* tetragonal Cu₄TlS₃ [No. 123], S_Tl×, calculated in a cell of 32 atoms: HSE06 hybrid DFT density of states within about 0.4 eV of the Fermi level 0.400 states/eV per atom
* trigonal ZrOsAs [No. 157], Cᵢ×, calculated in a cell of 27 atoms: HSE12 density of states within about 0.4 eV of the Fermi level 0.224 states/eV per atom
* tetragonal Pt₂CuZn [No. 123], Vac_Pt×, calculated in a cell of 32 atoms: HSE06 hybrid DFT density of states within about 0.4 eV of the Fermi level 0.295 states/eV per atom
* trigonal Hf₂VC₃ [No. 164], B_C (next to 3 Hf and 3 V), on 1 of 12 sublattice sites: MS-PBEl density of states within about 0.4 eV of the Fermi level 0.312 states/eV per atom
* cubic Ti₃Zn₂O [No. 213], Ga_Zn, on 1 of 8 sublattice sites: HSE06 hybrid DFT density of states within about 0.4 eV of the Fermi level 0.598 states/eV per atom
* tetragonal Ca₆TaO₈ [No. 139]: MS-PBEl density of states within about 0.4 eV of the Fermi level 0.331 states/eV per atom
* tetragonal La₂ZnGa₃Al₄ [No. 115], Hg_Ga (5-fold site), on 1 of 12 sublattice sites: WC density of states within about 0.4 eV of the Fermi level 0.398 states/eV per atom
* tetragonal ordered CaIn₀.₅Ga₁.₅Al₂ [No. 115], Vac_Ga× (4-fold site), calculated in a cell of 40 atoms: HSEsol density of states within about 0.4 eV of the Fermi level 0.234 states/eV per atom
* tetragonal RhCo₂Pt [No. 123], Vac_Rh×, calculated in a cell of 32 atoms: r2SCAN meta-GGA density of states within about 0.4 eV of the Fermi level 0.862 states/eV per atom, spin polarisation near the Fermi level -60.50 %, net spin moment of the cell 43.81 μB, largest spin moment on one atom 2.256 μB
* orthorhombic MoPd₅CuAg [No. 42]: r²SCAN+SOC density of states within about 0.4 eV of the Fermi level 0.707 states/eV per atom
* Sr4YSe5 [I4/m], Hf substituting for Sr, 1 in 16: N12 density of states within about 0.4 eV of the Fermi level 0.249 states/eV per atom
* tetragonal CaScSb [No. 129], Sbᵢ×, calculated in a cell of 24 atoms: GAM density of states within about 0.4 eV of the Fermi level 0.887 states/eV per atom
* TaW3S7Se [Pm], neutral Se-on-W antisite (next to 5 S and 1 Se), 24-atom cell: optB88-vdW density of states within about 0.4 eV of the Fermi level 0.376 states/eV per atom
* C15 NbCo2 [Fd-3m], Cr substituting for Co, 1 in 16: HSE06 hybrid DFT density of states within about 0.4 eV of the Fermi level 0.792 states/eV per atom
* monoclinic ZrTi₅C₆ [No. 12], P_C (site 1 of 2), on 1 of 18 sublattice sites: OFR2 density of states within about 0.4 eV of the Fermi level 0.175 states/eV per atom
* orthorhombic Sc₃Cu₂Ga₉ [No. 71], Vac_Cu×, calculated in a cell of 42 atoms: HSE06 hybrid DFT density of states within about 0.4 eV of the Fermi level 0.290 states/eV per atom